With r²SCAN, we obtain for a Mg1 N1 Zr3(111) slab in Pm3̄m a γ_surf of 1.90 J m-2.

With r²SCAN, we obtain for a Cd1 W31(210) slab in Fm3̄m a γ_surf of 3.76 J m-2.

With r²SCAN, we obtain for a Co2 La2 Te1(101̄3) slab in P6₃/mmc a γ_surf of 0.90 J m-2.

With r²SCAN, we obtain for an Al1 Co1 Si1(100) slab in P2₁/m (spin-paired calculation) a γ_surf of 1.36 J m-2.

With r²SCAN, we obtain for a Ca4 Sb2 Te1(211) slab in I4̄2d (remark: perhaps lowered by a distortion) a γ_surf of 0.67 J m-2.

With r²SCAN, we obtain for a Nb1 O6 Sn1 Ta1(001) slab in Cm (remark: may be polar) a γ_surf of 0.37 J m-2.

With r²SCAN, we obtain for a Be2 Cu1 Ru1(210) slab in P4/mmm a γ_surf of 2.88 J m-2.

With r²SCAN, we obtain for a Ga1 O5 Sr1 Ta1(001) slab in C2/c a γ_surf of 1.29 J m-2.

With r²SCAN+rVV10, we obtain for the (30-31) surface of Cs6MgO4 in P63mc (remark: perhaps lowered by a distortion) a γ_surf of 0.30 J m-2.

Calculations on a Ca23 Mg1 O32 Ti4(110) slab in Cmmm with r²SCAN yield a γ_surf of 0.73 J m-2.

With r²SCAN+rVV10, we obtain for the (110) surface of Li2InAlTe4 in C2 a γ_surf of 0.47 J m-2.

With r²SCAN, we obtain for the (0001) surface of Bi2MgTe4 in R-3m a γ_surf of 0.04 J m-2.

With r²SCAN, we obtain for a Ga2 N1 Ti6(101̄0) slab in P3̄m1 a γ_surf of 1.89 J m-2.

With r²SCAN+rVV10, we obtain for an O14 S4 Te1(110) slab in P2₁/c a γ_surf of 0.21 J m-2.

With r²SCAN, we obtain for the (11-20) surface of CaMg7Zn4O12 in P3m1 a γ_surf of 2.12 J m-2.

With r²SCAN+rVV10, we obtain for an Ag2 Hg1 Se3 Si1 Te1(011) slab in P1 (remark: perhaps lowered by a distortion) a γ_surf of 0.38 J m-2.

Calculations on an Ag2 Mg10 Y1(100) slab in Fmmm with r²SCAN yield a γ_surf of 0.89 J m-2.

Calculations on a Cu5 Si2(131) slab in Cmcm with r²SCAN yield a γ_surf of 1.08 J m-2.

With r²SCAN+U, we obtain for an O6 Sn3 W1(110) slab in C2/c (remark: perhaps lowered by a distortion) a γ_surf of 0.24 J m-2.

With r²SCAN, we obtain for the (121) surface of AgPd3S4 in P42/m a γ_surf of 0.72 J m-2.

With r²SCAN, we obtain for an Al13 Cr4 Si4(311) slab in F4̄3m a γ_surf of 1.55 J m-2.

Calculations on a Cu1 Te4 V2(100) slab in Fd3̄m with r²SCAN+rVV10 yield a γ_surf of 0.56 J m-2.

Calculations on the (201) surface of Y3GeN2 in C2/m with r²SCAN yield a γ_surf of 1.01 J m-2.